DFT (r2SCAN) gives Ba₅O₁₄Sc₆ (No. 36) a clamped-ion dielectric permittivity ε(∞) of 3.43, a lowest optical phonon frequency at Γ of 26 cm-1 and an ω_max(Γ) with LO–TO splitting of 745 cm-1.